Computed values

Crystal  Symmetry  System  measured  Functional  Remark  Result
monoclinic SnZrSe4  C2/m, no. 12  sheet, layer count 4  -  r2SCAN+rVV10  -  cleavage energy Ecl 0.30 J/m^2
tetragonal InSc2YN4  I-4m2, no. 119  neutral scandium vacancy defect (site 2 of 2), 32 atoms per supercell  -  PBE  -  mean outward displacement of first-shell atoms from the defect site 0.186 Å; maximum displacement of a host atom from its unrelaxed position 0.223 Å
ZnO  P42/mnm  (100) surface, 11.0 Å film  ZnO (P63mc): ionisation energy 7.82 eV (photothreshold)  PBEsol+D3(BJ)  -  ionization energy 5.83 eV
cooperite (PtS)  -  (101)-oriented surface, t_film = 18.1 Å  PtS (tetragonal, B17, P42/mmc): band gap 0.64 eV (polycrystal, thermal gap, p-type)  GLLB-SC  -  calculated band gap 1.00 eV
HAl5O8  P63mc  neutral O vacancy (site 4 of 4), 28-atom cell  -  PBEsol  -  calculated maximum gap around the Fermi energy 3.729 eV; calculated electronic gap between occupied and empty levels 3.729 eV
Y3Ag3Pb2Si  P-62m  -  -  PET-MAD-S 1.6 (machine-learned potential)  -  enthalpy of formation -0.53 eV/atom
monoclinic WTiS4  Cm, no. 8  -  -  r2SCAN+D3(BJ)  -  cell length a 5.616 Å; b-axis lattice constant 3.241 Å; c-axis length 12.24 Å; theoretical density 5.428 g cm⁻³; ⟨dNN⟩ 2.413 Å; W–neighbour distance averaged over the 6 closest atoms 2.420 Å
tetragonal Mn2Sb  P4/nmm, no. 129  (100)-oriented surface, t_film = 7.7 Å  -  PBEsol  not the ground state  electronic density of states near the Fermi level (within about 0.2 eV) 0.878 states/eV per atom; spin polarisation in the vicinity of the Fermi level -11.29 %; largest local magnetic moment (spin contribution) 3.345 μB
monoclinic ordered HfTa1.5Nb0.5C3  P2/m, no. 10  tantalum-site lead (site 1 of 2), sublattice concentration 1/6  -  r2SCAN  -  substitution energy E_sub 7.52 eV
tetragonal NiRuSi4  P4/mmm, no. 123  -  -  PBE  -  minimum optical phonon frequency ω_min at the Γ point (imaginary modes negative) 121.9 cm-1
tetragonal Mo2Zr  I4_1/amd, no. 141  zirconium-site titanium, doped at 1 in 8, biaxially strained by -0.8% in the (001) plane  -  PBEsol  -  substitution energy E_sub 0.46 eV
trigonal ordered In0.5Al0.5N  P3m1, no. 156  neutral aluminum vacancy defect, 36 atoms per supercell  -  TPSS  -  total spin magnetic moment of the cell 2.986 μB; largest local magnetic moment (spin contribution) 0.456 μB
In2AsBi  P4mm  sheet, 3 layers  -  rev-vdW-DF2  -  cleavage energy Ecl 0.69 J/m^2
monoclinic ordered Sn0.5Si3.5GeC3  Pm, no. 6  -  -  PBEsol  -  electronic density of states near the Fermi level (within about 0.4 eV) 0.121 states/eV per atom
Ge3Si2C  P3m1  (11-20) surface, 5.6 Å film  -  PBEsol  -  work function Φ 4.61 eV
rhombohedral Li7SbO6  R3, no. 146  neutral lithium vacancy defect (site 3 of 3), 28-atom supercell, elemental reference states  -  PET-OMat-S+D3(BJ) (machine-learned potential)  -  formation energy 4.03 eV
Mo3WS5Se3  P3m1  neutral W-on-Mo antisite (site 3 of 3), 36-atom cell  -  PBE+D3(BJ)  -  mean outward displacement of first-shell atoms from the defect site 0.002 Å; maximum displacement of a host atom from its unrelaxed position 0.005 Å
malayaite (SnCaSiO5)  -  silicon-site niobium, sublattice concentration 1/4  -  WC  doubtful: it includes the strain energy of another functional's geometry  substitution energy E_sub 1.75 eV
orthorhombic Al2GaP2As  Imm2, no. 44  (010)-oriented surface, t_film = 9.8 Å  -  LDA  -  EA 4.74 eV
monoclinic Ga6P5As  C2, no. 5  (100)-oriented surface, t_film = 5.9 Å  -  HSE06@PBE  -  calculated band gap 1.00 eV
orthorhombic AlGa2As3  Imm2, no. 44  (010)-oriented surface, t_film = 18.1 Å  -  r2SCAN  -  specific surface energy 0.70 J/m^2
D019 SnNi3  -  (0001)-oriented surface, t_film = 10.6 Å  -  SevenNet-l3i5 (machine-learned potential)  -  specific surface energy 1.29 J/m^2
wurtzite AlSb  -  (11-20)-oriented surface, t_film = 13.0 Å  AlSb (zincblende, F-43m): electron affinity 3.65 eV  HSE06@PBE  -  EA 3.60 eV
tetragonal TaSi2  I4/mmm, no. 139  -  TaSi2 (P6222): formation enthalpy -27.9 kcal/mol (298 K)  RPBE  -  enthalpy of formation -0.37 eV/atom